Calculations on BaGe<sub>4</sub>O<sub>9</sub> (space group P321, #150) with r2SCAN yield a root-mean-square displacement of Ba along one axis at 298 K of 0.099 Å, a root-mean-square displacement of Ge along one axis at 298 K of 0.068 Å and a root-mean-square displacement of O along one axis at 298 K of 0.089 Å.

With r2SCAN, we obtain for Zn<sub>3</sub>Ti<sub>2</sub>O<sub>7</sub> (space group Cmc2<sub>1</sub>, #36) a root-mean-square displacement of Zn along one axis at 298 K of 0.089 Å, a root-mean-square displacement of Ti along one axis at 298 K of 0.072 Å and a root-mean-square displacement of O along one axis at 298 K of 0.080 Å.

Calculations on Rb<sub>2</sub>NaVOF<sub>5</sub> (space group I4mm, #107) with r2SCAN+U yield a root-mean-square displacement of Rb along one axis at 298 K of 0.115 Å, a root-mean-square displacement of Na along one axis at 298 K of 0.105 Å, a root-mean-square displacement of V along one axis at 298 K of 0.083 Å, a root-mean-square displacement of O along one axis at 298 K of 0.113 Å and a root-mean-square displacement of F along one axis at 298 K of 0.121 Å.

Calculations on B33 ZrAl with r2SCAN yield a root-mean-square displacement of Zr along one axis at 298 K of 0.072 Å and a root-mean-square displacement of Al along one axis at 298 K of 0.082 Å.

With r2SCAN+rVV10, we obtain for CdAs2 (space group Pna21) a root-mean-square displacement of Cd along one axis at 298 K of 0.128 Å and a root-mean-square displacement of As along one axis at 298 K of 0.109 Å.

Calculations on distorted infinite-layer CaFeO<sub>2</sub> with r2SCAN+U yield a root-mean-square displacement of Ca along one axis at 298 K of 0.082 Å, a root-mean-square displacement of Fe along one axis at 298 K of 0.077 Å and a root-mean-square displacement of O along one axis at 298 K of 0.087 Å.

Calculations on VF2 (space group P42/mnm) with r2SCAN+U yield a root-mean-square displacement of V along one axis at 298 K of 0.078 Å and a root-mean-square displacement of F along one axis at 298 K of 0.108 Å.

With r2SCAN+U, we obtain for BaMnIrO6 (space group P312) a root-mean-square displacement of Ba along one axis at 298 K of 0.096 Å, a root-mean-square displacement of Mn along one axis at 298 K of 0.073 Å, a root-mean-square displacement of Ir along one axis at 298 K of 0.069 Å and a root-mean-square displacement of O along one axis at 298 K of 0.095 Å.